Crystal & Method & Remark & High-frequency relative permittivity ε$_{∞}$ of the film normal to the interface \\
\hline
monolayer WSe$_{2}$ covered by hexagonal BN (0001) & r2SCAN+rVV10 & this method missed its lab check & 2.74 \\
cubic TiN (100) covered by tetragonal HfO$_{2}$ (100) (distorted by relaxation) & r2SCAN+rVV10 & this method missed its lab check & 4.88 \\
F-43m BN(110) on Fm-3m NiSi2(110) & r2SCAN+rVV10 & this method missed its lab check & 4.47 \\
Ia-3 Y2O3(110) on Im-3m Mo(110) & r2SCAN+rVV10 & this method missed its lab check & 3.78 \\
cubic Ir (110) covered by fluorite CaF$_{2}$ (110) & r2SCAN+rVV10 & this method missed its lab check & 2.21 \\
P41212 SiO2(101) on monolayer MoS2 & r2SCAN+rVV10 & this method missed its lab check & 2.25 \\
monolayer GaSe covered by cubic BaF$_{2}$ (111) & r2SCAN+rVV10 & this method missed its lab check & 2.30 \\
Pm-3m BaZrO3(100), distorted by relaxation, on Fm-3m Pt(100) & r2SCAN+rVV10 & this method missed its lab check & 4.51 \\
hexagonal MoN (10$\bar{1}$0) covered by cubic C (100) & r2SCAN+rVV10 & this method missed its lab check & 5.81 \\
monolayer WSe$_{2}$ covered by trigonal La$_{2}$O$_{3}$ (0001) & r2SCAN+rVV10 & this method missed its lab check & 4.42 \\
cubic Ir (111) covered by trigonal Ca(OH)$_{2}$ (0001) & r2SCAN+rVV10 & this method missed its lab check & 2.49 \\
cubic FeCo (110) covered by perovskite YScO$_{3}$ (001) & r2SCAN+rVV10 & this method missed its lab check & 4.44 \\
tetragonal WSi$_{2}$ (001) covered by monoclinic HfZrO$_{4}$ (001) & r2SCAN+rVV10 & this method missed its lab check & 4.80 \\
fcc Rh (110) covered by monoclinic La$_{2}$Si$_{2}$O$_{7}$ (011) (distorted by relaxation) & r2SCAN+rVV10 & this method missed its lab check & 3.26 \\
rutile RuO$_{2}$ (100) covered by zircon-type HfSiO$_{4}$ (110) & r2SCAN+rVV10 & this method missed its lab check & 3.67 \\
cubic VN (100) covered by cubic SrF$_{2}$ (111) & r2SCAN+rVV10 & this method missed its lab check & 2.18 \\